First-principles data

Within DFT-r2SCAN, Y6Ag5Sn (Immm) is found to have an elastic constant (C11) of 115 GPa, an elastic constant (C12) of 56.8 GPa, an elastic constant (C13) of 43.3 GPa, an elastic constant (C22) of 102 GPa, an elastic constant (C23) of 55.4 GPa and an elastic constant (C33) of 109 GPa.
Within r²SCAN+rVV10, C$_{34}$H$_{24}$N$_6$O$_{10}$Zn$_2$ (P$\bar{1}$) is found to have an elastic constant (C44) of 18.6 GPa, an elastic constant (C55) of 2.8 GPa, an elastic constant (C66) of 5.9 GPa, an elastic constant (C14) of 3.3 GPa, an elastic constant (C15) of 0.0 GPa and an elastic constant (C16) of -2.0 GPa.